Calculations on the removal of one surface atom as RhBr4(g) on Br-adsorbed Rh(100) (θ = 10.5 Br/nm², initially adsorbate-free surface) (in-plane supercell area: 1.15 nm2) with rev-vdW-DF2//r²SCAN+rVV10 (remark: not checked against measurements; a rebuilt layer, which a real surface needn't reach; an upper bound; its electronic state is in doubt; r2SCAN+rVV10's magnetism here may be an artefact) yield a lowest-energy removal cost among the sites examined, any ligands taken off the surface of 1.70 eV.
Calculations on the gas-phase ion-pair formation e⁻ + ScPhCl2 → ScCl2⁺ + Ph⁻ + e⁻ with r²SCAN-D4//ωB97X-D3(BJ) (remark: not checked against measurements) yield a thermodynamic threshold (T = 0 K) of 9.47 eV.
With DD-r²SCAN, we obtain for a Li–S defect pair (LiGa–SO) in monoclinic Ga<sub>2</sub>O<sub>3</sub> (most stable configuration of each charge state) (remark: not checked against measurements) a (0/2-) CTL above the VBM of 3.21 eV, a pressure dependence of the (0/-2) level above E<sub>V</sub>, d(E<sub>T</sub> − E<sub>V</sub>)/dP of 10 meV/GPa and a pressure coefficient of the energy separation from the (0/-2) level up to the CBM of 35 meV/GPa.
Calculations on Mn impurity in orthorhombic TiSi<sub>2</sub> in Cmcm (chemical-potential range limited by precipitation of the pure elements or by vacancies forming spontaneously, without other compounds as competing phases) with RPBE on r²SCAN geometries (remark: the same calculation in r2SCAN missed its lab check; this route is in doubt) yield a Ti-rich equilibrium activation enthalpy of diffusion via V_Ti, with its most stable site as the zero of energy of 8.48 eV and an equilibrium E<sub>a</sub> for Ti-vacancy-assisted diffusion from the ground-state site, Si-rich of 5.17 eV.
With transition-state theory on PBEsol, we obtain for an isolated Ti adatom on Pd(111) (remark: the same calculation in r2SCAN+rVV10 missed its lab check on barriers) an adatom hop rate per path along the easy diffusion direction at 25 °C of 3.8e+09 s⁻¹, an adatom hop rate per path along the easy diffusion direction at 100 °C of 1.5e+10 s⁻¹, an adatom hop rate per path along the easy diffusion direction at 250 °C of 7.5e+10 s⁻¹ and an adatom hop rate per path along the easy diffusion direction at 400 °C of 1.8e+11 s⁻¹.
Calculations on vacancy-mediated migration of Nb in cubic NiAl in Pm-3m (substitutional on the Ni site, paired with V_Ni) with r²SCAN (remark: this method missed its lab check; an upper bound) yield an activation energy for diffusion with a frozen-in vacancy concentration of 2.66 eV.
With ωB97M-V//ωB97X-D3(BJ), we obtain for gaseous MoO2 (name: molybdenum dioxide) an EA_ad of 2.09 eV.
Calculations on an interstitial C defect in the near-interface region of a SiO<sub>2</sub>/4H-SiC(11-20) stack (defect bonded to 2 O and 1 Si at q = +2 and to 2 O and 1 Si at q = -2, located in amorphous SiO<sub>2</sub> 2.5 Å from interface 2) with HSE (remark: one site in one model; one charge is only metastable; includes a wider rearrangement of the stack; its rebonding leaves an atom further out short of a bond; the defect moves or rebonds away from this site; not converged with the cell's size; this method missed its lab check) yield a total mass-weighted displacement, +2/+1 of 1.7 amu^½ Å.
Calculations on an ordered monolayer of the phosphonic acid C7H9O3P (R-PO(OH)2 → RPO3H* + H*, R = benzyl, H* on a surface anion) on pristine m-HfO<sub>2</sub>(-111) with optB88-vdW on rev-vdW-DF2 geometries (remark: this kind of calculation missed its lab check; at one density or more, a proton has passed between the heads, so the equation gives their average form; at one density or more, protons moved, so the layer isn't quite the equation's product) yield a preferred areal density based on per-molecule energy (2.29 versus 4.58) of 2.29 molecules/nm².
With r²SCAN, we obtain for Zr at the coincidence-lattice interface between Ir(111) and Si-terminated 3C-SiC(111) (solute replacing the most open Ir atom, one per 0.77 nm², 4:3 surface-cell coincidence, 30° rotation, strain on SiC 1.9% and 1.9%) (remark: not checked against measurements; an idealized interface, with no sites tried inside the SiC) an energy change on moving the solute from a substitutional site in bulk Ir to the segregation site of -0.85 eV.
Calculations on a Ga atom (bonded to 5 O at 1.86 to 2.10 Å) in amorphous oxide with a metal composition of In:Ga:Zn = 1:3:2 (quenched structure 6, no defects) with HSE06 on r²SCAN geometries (remark: such values missed their lab check; a learned potential made the glass) yield a ⁷¹Ga NMR quadrupolar coupling parameter C_Q of -17.3 MHz.
With rev-vdW-DF2, we obtain for the Si<sub>2</sub>Cl<sub>6</sub>–ScSi(010) adsorption system (scandium/silicon surface termination, Miller indices in the c < a < b setting) (remark: some starts fell apart, so it may be short-lived) a shortest Cl-Sc distance (adsorbate Cl, surface Sc) of 2.49 Å, a shortest Si-Sc distance (adsorbate Si, surface Sc) of 2.98 Å, a longest chlorine-silicon bond length in the adsorbate of 2.52 Å and a d(Si–Si) in the adsorbate of 2.44 Å.
Calculations on one He atom in a-As<sub>2</sub>Se<sub>3</sub> (bottleneck of one cell, d(center–nearest atom) = 1.68 Å in the unperturbed host, guest–host d<sub>min</sub> = 2.70 Å for He···As) with r²SCAN on r²SCAN+rVV10 geometries (remark: not checked against measurements; a learned potential made the glass; a lower path may be missing) yield a gas permeation barrier, taken as the maximum insertion energy along the easiest path through the glass with respect to the free gas of 0.60 eV and a diffusion activation energy E<sub>D</sub> (maximum along the most favourable pathway through the glass, measured from the most stable site) of 0.53 eV.
Calculations on the band of the wag of NH2 bonded to Si (one mode per cell) at the reacting site after the step NH3(g) → NH2* + H* (at the two atoms of one dimer (bare Si and bare Si)) on clean Si(001)-2×1 (2.4 nm² cell) with GGA-PBEsol (remark: not checked against measurements; the product may have lower forms) yield an I<sub>IR</sub> per cell (E ⊥ surface) of 0.0 km/mol.
Calculations on an O atom (bonded to 4 Zn; 2.94 Å from the defect) at an O vacancy (charge 0; the missing O was bonded to 1 Ga and 3 Zn; nearest metals Ga at 1.4 Å, Zn at 2.0 Å, Zn at 2.4 Å, Zn at 2.5 Å and Ga at 3.4 Å) in a-GaZnO (Ga:Zn = 1:2) with r²SCAN (remark: such values missed their lab check; a learned potential made the glass; includes a lasting rearrangement of the glass) yield a C_Q (e²qQ/h) of ¹⁷O of 2.57 MHz and an EFG tensor asymmetry of 0.56.
Calculations on the sublimation Tl4(OtBu)4(s) → Tl4(OtBu)4(g) (8 formula units per primitive cell of the P-43n molecular crystal) with r²SCAN-D4//rev-vdW-DF2 (remark: the same calculation in rev-vdW-DF2 missed its lab check on differences between like compounds) yield a static-lattice sublimation energy of 109.8 kJ mol⁻¹, a molar enthalpy of sublimation at T = 298 K, taken as the electronic sublimation energy minus 2RT of 104.9 kJ mol⁻¹ and a static sublimation energy (D4 dispersion term only) of 88.5 kJ mol⁻¹.
Calculations on Hf<sub>0.5</sub>Zr<sub>0.5</sub>O<sub>2</sub> in the tetragonal P42/nmc structure with Sc replacing 3.12% of the cations and F replacing 1.56% of the anions (zero pressure, one Zr<sub>16</sub>Hf<sub>15</sub>ScO<sub>63</sub>F SQS) with r²SCAN+rVV10 yield a density ρ of 8.121 g cm⁻³ and an effective polar phonon frequency ω<sub>eff</sub> of 168 cm-1.
With a mean-field microkinetic model on optB88-vdW//rev-vdW-DF2 (worse than guessing on published processes), we obtain for thermal ALD of Pt on Pt(111) from Pt(CH3)3Cp, then O2, then H2 (doses: 10 Pa for 2 s then 100 Pa for 10 s then 100 Pa for 10 s, with 5 s purges) (remark: this model missed its lab check; the precursor already loosens a ligand as it lands; the model has no sink for the precursor's carbon, so any that stays limits growth; self-limited growth) a net Pt gain per ALD cycle at a substrate temperature of 200 °C of 2.7 atoms/nm², a net Pt gain per ALD cycle at a substrate temperature of 300 °C of 3.8 atoms/nm² and a net Pt gain per ALD cycle at a substrate temperature of 400 °C of 2.1 atoms/nm².
With HSE, we obtain for an O atom (bonded to 2 Si at 1.60 to 1.64 Å with an angle of 145°; 3.2 Å from the defect's centre; 0.8 Å into the amorphous SiO2 from the interface) at a Si dangling bond (backed by two Si and one Ge, a model of the Pb1 centre) (charge -1; 0.7 Å into the Si0.5Ge0.5 from the interface) in a stack of SiO<sub>2</sub>/Si<sub>0.5</sub>Ge<sub>0.5</sub>(001) strained to Si (remark: one small model of the interface; the alloy is an ordered stand-in) a net charge on O from ground-state IAO population analysis of -0.92 e.
With transition-state theory on PBEsol, we obtain for one adsorbed tungsten atom at a step with a triangular microfacet (B type) on the (0001) surface of ruthenium (remark: the same calculation in r2SCAN+rVV10 missed its lab check on barriers; the adatom is metastable, as it's lower once it enters or rearranges the surface; the prefactor is assumed, and may be tenfold off) a frequency per pathway of exchange descent at the step edge at 25 °C of 3600 s⁻¹, a frequency per pathway of exchange descent at the step edge at 100 °C of 210000 s⁻¹, a frequency per pathway of exchange descent at the step edge at 250 °C of 2.2e+07 s⁻¹ and a frequency per pathway of exchange descent at the step edge at 400 °C of 3e+08 s⁻¹.
With HISS, we obtain for Ge on Si's site next to Zr on Si's site in alpha-quartz SiO2 in P3221 (net spin 0 μB at charge 0 and 1 μB at charge -1) (remark: the same atoms are lower as another defect; the pair isn't bound at some charges; this method missed its lab check) a (0/-) CTL above the VBM of 7.70 eV and a (0/-) CTL below the CBM of 1.27 eV.
Calculations on Si-N bond scission by aqueous HF in SiF<sub>3</sub>-N(SiH<sub>3</sub>)<sub>2</sub> (a model cluster for Si3N4) (1 M etchant, 4 more waters treated explicitly, associative channel) with ωB97M-V/C-PCM//B3LYP-D4 (remark: this method missed its lab check; in ωB97M-V/SMD it lies below a neighboring minimum, so is no barrier from that side) yield a G(TS1) − G(separated reactants) for Si–F bond formation with H transfer at 25 °C of 42.5 kJ mol⁻¹.
With r²SCAN, we obtain for Y_i in amorphous Zr<sub>41</sub>Si<sub>11</sub>N<sub>48</sub> (geometry-optimized from the largest cavities, site average) (remark: a learned potential made the glass) a Bader charge of Y at its equilibrium site of 1.80 e, an atoms-in-molecules (AIM) volume of Y at its stable site of 14.7 Å3, a local magnetic moment of Y in the relaxed position of 0 μ_B and a d<sub>min</sub>(Y–X) at rest, X = any neighbouring atom of 2.26 Å.
Calculations on hydrogen interstitial near the interface between orthorhombic Hf<sub>0.5</sub>Zr<sub>0.5</sub>O<sub>2</sub>(100) and amorphous Al<sub>2</sub>O<sub>3</sub> (0.1 Å from interface 1 in a-Al<sub>2</sub>O<sub>3</sub>, bonded to 1 O for q = +1 and to 2 Al for q = -1) with HSE (remark: one site in one model) yield a net spin polarization N↑ − N↓ in charge state +1 of 0.00 μ_B, a closest-neighbor bond length of the H atom, to O, charge state +1 of 0.981 Å and a Q(H) from IAO analysis, charge state +1 of 0.38 e.